Computed values

HfTiCu in P4/mmm, No. 123, zirconium-on-hafnium substitution (Zr_{Hf}), 1 of 8 replaced | DFT-r2SCAN | density of electronic states g(E) within roughly 0.4 eV on either side of the Fermi level: 0.656 states/eV per atom